Computed values

crystal & space group & case & method & remark & net spin on all the C atoms [electrons] & net spin on all the F atoms [electrons] & net spin on all the Si atoms [electrons] \\
\hline
4H-SiC & P63mc & F on C's site next to a vacancy of Si, 4H polytype, charge +2, spin 3/2, on the hexagonal site of Si and the quasi-cubic site of C, about Cs symmetry & DD-PBE0 on HSE06 geometries & a state with opposed spins is lower; not HSE06's ground state & 2.79 & 0.02 & 0.19 \\